First-principles data

| Formula | Theory | n-type Schottky barrier [eV] | p-type Schottky barrier [eV] | measured |
|---|---|---|---|---|
| Os on a Ge(001) substrate | r²SCAN with HSE06 band edges | 0.59 | 0.06 | Os on Ge: Schottky barrier for electrons 0.4 eV (300 K, n-type) |